Calculated properties

palladium cobalt nickel germanide (PdCo2NiGe2) (space group P3m1), Fe-on-Ni substitution (FeNi), 1 in every 6 substituted by PBEsol → energy of substitution 0.7 eV
Ti2SiN (space group P63/mmc), Sn-on-Si substitution (SnSi), 1 in every 8 substituted by r2SCAN → energy of substitution 1.0 eV